DFT results

Formula  Space group  Method  m_h* (∥ a) [m_0]  Hole mass parallel to the c-axis [m_0]  m_h* (∥ b) [m_0]
Mg2GeO4  Fddd  r2SCAN  0.86  3.8  6.5